Q: What does DFT-PBEsol give for La substituting for Y in YRu2Si2 (I4/mmm) (1 in 5)?
A: The average DOS within approximately ±0.4 eV of the Fermi level is 0.519 states/eV per atom.

Q: What does DFT-PBE give for a niobium substitutional on tungsten (next to 6 Mo and 2 W) in orthorhombic ordered W$_{0.375}$Mo$_{0.625}$ (Pmmm) (x_Nb = 8.33%)?
A: The cell parameter a is 3.178 Å, the lattice constant b is 4.490 Å, the unit-cell edge length c is 8.967 Å, the average distance from the impurity site to the 8 nearest atoms is 2.763 Å and the ΔV/V (per-atom volumes) is 0.278 %.

Task: estimate the DFT-PBEsol result for the (010) surface of orthorhombic cadmium tin oxide Cd$_{2}$SnO$_{4}$ (Pbam) (14.9 Å thick).
Answer: mean NN distance 2.106 Å, film thickness t from the outermost nuclear positions 13.58 Å and shortest nearest-neighbor distance 2.043 Å

Q: What does PBE+D3(BJ) give for a germanium substitutional on indium in rhombohedral indium aluminum oxide InAlO$_{3}$ (R32) (site fraction 1/8)?
A: The computed largest energy gap near the Fermi level is 2.225 eV and the computed E$_{gap}$ (HOMO-LUMO) is 0.000 eV.

Task: estimate the DFT-r2SCAN result for a carbon substitutional on nitrogen (1-fold site) in trigonal AlAsGaN (P3m1) (x_C = 25%).
Answer: cell parameter a 3.553 Å, unit-cell edge length c 12.10 Å, average distance from the dopant site to its nearest neighbor 1.921 Å and ΔV/V (per-atom volumes) -0.591 %

Task: estimate the DFT-PBEsol result for a phosphorus substitutional on nitrogen (site 1 of 2) in tetragonal hafnium nitride Hf$_{4}$N$_{3}$ (I4/mmm) (x_P = 16.7%).
Answer: average DOS within approximately ±0.4 eV of the Fermi level 0.456 states/eV per atom

Task: estimate the DFT (LDA) result for the (0001) surface of rhombohedral zirconium carbide Zr$_{3}$C$_{2}$ (R$\bar{3}$c) (5.4 Å thick).
Answer: WF 4.3 eV

Task: estimate the PBE+D3(BJ) result for a sheet of HfSeTe (Cm) (1 layer).
Answer: average DOS within approximately ±0.2 eV of the Fermi level 0.191 states/eV per atom